Simulation summary

Calculations on orthorhombic SrAu2GeS4 in I222 with GW (G0W0 from r2SCAN) yield a median energy of the optical transitions of 6.184 eV.

With DFT (LDA), we obtain for cinnabar CdTe in P3121 a median energy of the optical transitions of 3.189 eV.